MgCdZn2Se4 [I-42m] was studied in r2SCAN meta-GGA, where its atomic volume equals 25.0 Å3/atom.

Cs2AuF [Cmcm] was studied in DD-r2SCANH, where its computed E_gap equals 1.12 eV.

Within PBEsol+DMFT, NiInSn [Ima2] is found to have a maximum dynamically screened moment of a d shell in the paramagnetic state of 0.068 μB, a largest instantaneous d-shell magnetic moment of 0.977 μB and a quasiparticle mass enhancement 1/Z of 1.171.

Within TPSSh, GaAsO4 [Cmmm] is found to have a computed direct gap Eg,dir of 2.009 eV.

Within HSE06 hybrid DFT, Au2Cu2SnSb [I4mm] (under biaxial strain of -2% in the (001) plane) is found to have an average DOS within approximately ±0.2 eV of the Fermi level of 0.278 states/eV per atom, a strain energy Es of 5.417 meV/atom and a mean biaxial stress (tension positive) of -1.999 GPa.

Within MACE-MPA-0 (machine-learned potential), CsLiTe [P-6m2] is found to have an atomic volume of 38.3 Å3/atom.

Within HSE06 hybrid DFT, Ti2Pt2GePb [R3m] is found to have a computed E_gap of 1.12 eV.

Within HSE06 hybrid DFT, Ca3Al2Se6 [R3] is found to have a computed direct gap Eg,dir of 2.507 eV.

CuAuSn [R-3m] (lattice fixed to that of CuInSn) was studied in HSE03, where its computed E_gap equals 0.00 eV.

W5Cu [Cmmm] was studied in DFT-LDA, where its average DOS within approximately ±0.2 eV of the Fermi level equals 0.816 states/eV per atom.

Within HSE06 hybrid DFT, Ca6SeSTe4 [C2/m] (on the lattice of Sr6SeSTe4) is found to have a computed E_gap of 2.67 eV.

Within MACE-MPA-0+D3(BJ) (machine-learned potential), Sr6SnGeO2 [Fm-3m] is found to have an elastic Debye temperature θD of 322.3 K.